Calculated properties

[r2SCAN+rVV10 with HSE06 band edges] Mo0.5W0.5S2 on PtTe2: electron barrier from the lower sheet into the upper = -0.0172 eV
[r2SCAN+rVV10 with HSE06 band edges] MgI2/MoS2 vdW heterojunction: electron barrier from the lower sheet into the upper = 1.66 eV
[r2SCAN+rVV10 with HSE06 band edges] MoSeTe on MoSSe: electron barrier from the lower sheet into the upper = 0.197 eV
[r2SCAN+rVV10 with HSE06 band edges] SnO/WSe2 vdW heterojunction: electron barrier from the lower sheet into the upper = 1.32 eV
[r2SCAN+rVV10 with HSE06 band edges] MgBr2/MoS2 vdW heterojunction: electron barrier from the lower sheet into the upper = 2.03 eV
[r2SCAN+rVV10 with HSE06 band edges] WTeS/phosphorene vdW heterojunction: electron barrier from the lower sheet into the upper = -0.542 eV
[r2SCAN+rVV10 with HSE06 band edges] WSeS/SnSe2 vdW heterojunction: electron barrier from the lower sheet into the upper = 1.05 eV
[r2SCAN+rVV10 with HSE06 band edges] ScOBr/Cu2WS4 vdW heterojunction: electron barrier from the lower sheet into the upper = 0.619 eV
[r2SCAN+rVV10 with HSE06 band edges] HfSe2 on Mo0.5W0.5Se2: electron barrier from the lower sheet into the upper = -1.04 eV
[r2SCAN+rVV10 with HSE06 band edges] ZrSeS on WSSe: electron barrier from the lower sheet into the upper = -1.51 eV
[r2SCAN+rVV10 with HSE06 band edges] Sb2Te2Se/CdI2 vdW heterojunction: electron barrier from the lower sheet into the upper = -0.877 eV
[r2SCAN+rVV10 with HSE06 band edges] WTeSe/MoSeS vdW heterojunction: electron barrier from the lower sheet into the upper = 0.417 eV